Simulation summary

Q: What does optB88-vdW give for the (001) surface of CaPdAs2 [Cmcm] (6.9 Å film) (remark: doubtful: it includes the strain energy of another functional's geometry)?
A: The γ_surf is 0.65 J/m².

Task: estimate the GGA-PBEsol result for Y₄Se₃STe₂ [C2, monoclinic] (remark: doubtful).
Answer: effective mass of electrons 0.36 m_e

Task: estimate the r²SCAN+D3(BJ)-ATM result for Sc substituting for Cu in chalcopyrite copper indium telluride (1 out of 8) (remark: doubtful: the moment doesn't fit the electron count, so bands are partly filled on this k-mesh).
Answer: net spin magnetisation per cell 0.501 μ_B and highest spin moment of any atom 0.224 μ_B

Q: What does PBEsol+D3(BJ) give for Sb substituting for Te (site 3 of 4) in Cd₅ZnTe₆ (cadmium zinc telluride) [R3, rhombohedral] (1 out of 12) (remark: doubtful)?
A: The net spin magnetisation per cell is 0.425 μ_B and the highest spin moment of any atom is 0.142 μ_B.